Q: What does ωB97M-V//PBE0-D3(BJ) give for the gas-phase reaction Al(iPr)3 → AlH(iPr)2 + propene (remark: not checked against measurements)?
A: The reaction enthalpy at 298 K is 100.8 kJ/mol, the Gibbs energy of reaction at 298 K and 1 bar is 48 kJ/mol, the Gibbs energy of reaction at 500 K and 1 bar is 11 kJ/mol and the Gibbs energy of reaction at 700 K and 1 bar is -27 kJ/mol.

Task: estimate the CCSD(T)//ωB97X-D3(BJ) result for the gas-phase oxidative addition PtCl2(CO)2 + SiH2Cl2 → Pt(SiH2Cl)Cl3(CO)2 (remark: the same calculation in ωB97M-V missed its lab check on transition metals' reaction enthalpies).
Answer: reaction enthalpy at 298 K 116.5 kJ/mol

Task: estimate the r2SCAN+rVV10//PBE0-D3(BJ) result for the gas-phase reaction HN(CH3)2 → CH3NH + CH3.
Answer: reaction enthalpy at 298 K 305.5 kJ/mol

Task: estimate the r2SCAN-D4//PBE0-D3(BJ) result for the gas-phase reaction Al(N(CH3)2)2(dmap) → AlH(N(CH3)2)(dmap) + CH3NCH2 (dmap: 1-dimethylamino-2-propoxide) (remark: not checked against measurements).
Answer: reaction enthalpy at 298 K 166.0 kJ/mol